| compound | space group | case | method | remark | net moment [μB/atom] |
|---|---|---|---|---|---|
| MnCu₃Fe₆Al₆ | C2, #5 | - | r²SCAN | doubtful: the cells may be in different spin or electronic states, so their differences needn't come from the stated change | 0.56 |
| RbPrSe₂ | R3̄m, #166 | ε_biax = +2.4% in the (101̄0) plane | PBEsol | - | 0.50 |